Calculated properties

Sr2ZnN2 (I4/mmm) by mBJ => electron effective mass 0.46 electron masses